{"compound": "In5GaP4As2", "space_group": "P-4m2", "system": "neutral indium vacancy (next to 4 As), periodic cell with 24 atoms", "method": "DFT (r2SCAN)", "mean outward relaxation of the nearest neighbours around the defect [Å]": -0.200, "maximum host-atom displacement Δr_max [Å]": 0.200}
{"compound": "YZnRhGe2", "space_group": "I-4m2", "system": "neutral zinc vacancy, periodic cell with 25 atoms", "method": "DFT (r2SCAN)", "mean outward relaxation of the nearest neighbours around the defect [Å]": -0.377, "maximum host-atom displacement Δr_max [Å]": 0.377}
{"compound": "YTaCo4B4", "space_group": "P4/mmm", "system": "neutral cobalt vacancy, periodic cell with 40 atoms", "method": "DFT (r2SCAN)", "mean outward relaxation of the nearest neighbours around the defect [Å]": -0.040, "maximum host-atom displacement Δr_max [Å]": 0.146}
{"compound": "Ca2MgZn3", "space_group": "P63/mmc", "system": "neutral zinc antisite on the calcium site, periodic cell with 36 atoms", "method": "DFT (r2SCAN)", "mean outward relaxation of the nearest neighbours around the defect [Å]": -0.020, "maximum host-atom displacement Δr_max [Å]": 0.863}
{"compound": "Sc4MoAl3", "space_group": "I4/mmm", "system": "neutral aluminum vacancy (8-fold site), periodic cell with 32 atoms", "method": "DFT (r2SCAN)", "mean outward relaxation of the nearest neighbours around the defect [Å]": -0.080, "maximum host-atom displacement Δr_max [Å]": 0.082}
{"compound": "Fe2CoPt", "space_group": "I-4m2", "system": "neutral Co-on-Pt antisite, 36-atom cell", "method": "DFT (r2SCAN)", "mean outward relaxation of the nearest neighbours around the defect [Å]": -0.052, "maximum host-atom displacement Δr_max [Å]": 0.129}
{"compound": "TiFe3Al2", "space_group": "P4/mmm", "system": "neutral aluminum vacancy, periodic cell with 24 atoms", "method": "DFT-PBEsol", "mean outward relaxation of the nearest neighbours around the defect [Å]": -0.173, "maximum host-atom displacement Δr_max [Å]": 0.274}
{"compound": "RhCo6Pt", "space_group": "P4/mmm", "system": "neutral cobalt vacancy (next to 8 Co, 2 Pt and 2 Rh), periodic cell with 32 atoms", "method": "DFT (r2SCAN)", "mean outward relaxation of the nearest neighbours around the defect [Å]": -0.010, "maximum host-atom displacement Δr_max [Å]": 0.055}
{"compound": "Cr4GeSe8", "space_group": "F-43m", "system": "neutral Ge-on-Se antisite (3-fold site), 26-atom cell", "method": "DFT-PBEsol", "mean outward relaxation of the nearest neighbours around the defect [Å]": -0.113, "maximum host-atom displacement Δr_max [Å]": 0.145}
{"compound": "GaAlBN3", "space_group": "Cc", "system": "neutral aluminum antisite on the nitrogen site (site 1 of 3), periodic cell with 36 atoms", "method": "hybrid DFT (HSE06)", "mean outward relaxation of the nearest neighbours around the defect [Å]": 0.211, "maximum host-atom displacement Δr_max [Å]": 0.446}
{"compound": "Pd4NiCuSn2", "space_group": "Pmmm", "system": "neutral tin vacancy, periodic cell with 32 atoms", "method": "DFT (r2SCAN)", "mean outward relaxation of the nearest neighbours around the defect [Å]": -0.037, "maximum host-atom displacement Δr_max [Å]": 0.171}
{"compound": "In7AlAs8", "space_group": "R3m", "system": "neutral arsenic vacancy (site 7 of 8), periodic cell with 48 atoms", "method": "DFT (r2SCAN)", "mean outward relaxation of the nearest neighbours around the defect [Å]": -0.326, "maximum host-atom displacement Δr_max [Å]": 0.388}
{"compound": "ScPt2Ga7", "space_group": "I4/mmm", "system": "neutral gallium vacancy (4-fold site), periodic cell with 30 atoms", "method": "DFT (r2SCAN)", "mean outward relaxation of the nearest neighbours around the defect [Å]": -0.011, "maximum host-atom displacement Δr_max [Å]": 0.191}
{"compound": "Co5Al", "space_group": "P-62m", "system": "neutral cobalt vacancy (next to 2 Al and 10 Co), periodic cell with 36 atoms", "method": "DFT (r2SCAN)", "mean outward relaxation of the nearest neighbours around the defect [Å]": -0.034, "maximum host-atom displacement Δr_max [Å]": 0.200}
{"compound": "Ti6AlAs2", "space_group": "P31m", "system": "neutral aluminum antisite on the arsenic site, periodic cell with 27 atoms", "method": "DFT (r2SCAN)", "mean outward relaxation of the nearest neighbours around the defect [Å]": 0.023, "maximum host-atom displacement Δr_max [Å]": 0.037}
{"compound": "KFeSSe", "space_group": "P2", "system": "neutral Fe vacancy (site 1 of 2), 32-atom cell", "method": "DFT (r2SCAN)", "mean outward relaxation of the nearest neighbours around the defect [Å]": -0.167, "maximum host-atom displacement Δr_max [Å]": 0.740}
{"compound": "Ti12AgIn3", "space_group": "P4/mmm", "system": "neutral silver antisite on the indium site (site 2 of 2), periodic cell with 32 atoms", "method": "DFT (r2SCAN)", "mean outward relaxation of the nearest neighbours around the defect [Å]": -0.013, "maximum host-atom displacement Δr_max [Å]": 0.033}
{"compound": "BaHfP2", "space_group": "R-3m", "system": "neutral barium vacancy, periodic cell with 28 atoms", "method": "DFT (r2SCAN)", "mean outward relaxation of the nearest neighbours around the defect [Å]": 0.013, "maximum host-atom displacement Δr_max [Å]": 0.142}
{"compound": "La8Ru3Pt2", "space_group": "P-1", "system": "neutral lanthanum antisite on the ruthenium site (7-fold site), periodic cell with 26 atoms", "method": "DFT (r2SCAN)", "remark": "doubtful: the result may have an error that comes from the set-up or the analysis", "mean outward relaxation of the nearest neighbours around the defect [Å]": 0.400}
{"compound": "InGaBP3", "space_group": "Imm2", "system": "neutral Ga-on-P antisite (next to 2 B), 30-atom cell", "method": "DFT (r2SCAN)", "remark": "doubtful: the result may have an error that comes from the set-up or the analysis", "mean outward relaxation of the nearest neighbours around the defect [Å]": 0.168}
{"compound": "CaBi2RuO6", "space_group": "R3", "system": "neutral bismuth vacancy (site 1 of 2), periodic cell with 30 atoms", "method": "DFT (r2SCAN)", "mean outward relaxation of the nearest neighbours around the defect [Å]": 0.276, "maximum host-atom displacement Δr_max [Å]": 0.977}
{"compound": "Hf2ZrTiS8", "space_group": "P3m1", "system": "neutral sulfur vacancy (site 2 of 8), periodic cell with 36 atoms", "method": "r2SCAN+D3(BJ)", "mean outward relaxation of the nearest neighbours around the defect [Å]": 0.302, "maximum host-atom displacement Δr_max [Å]": 0.322}
{"compound": "YPdAs", "space_group": "P31m", "system": "neutral palladium vacancy, periodic cell with 27 atoms", "method": "DFT (r2SCAN)", "mean outward relaxation of the nearest neighbours around the defect [Å]": 0.001, "maximum host-atom displacement Δr_max [Å]": 0.076}
{"compound": "MnHfF6", "space_group": "Fm-3m", "system": "neutral hafnium antisite on the manganese site, periodic cell with 32 atoms", "method": "DFT (r2SCAN)", "mean outward relaxation of the nearest neighbours around the defect [Å]": -0.020, "maximum host-atom displacement Δr_max [Å]": 0.020}